First-principles data

| Crystal | Symmetry | Case | Functional | Theoretical E_g [eV] |
|---|---|---|---|---|
| Li2SiO3 | Cmc21 | on the r2SCAN structure | G₀W₀@r²SCAN | 8.99 |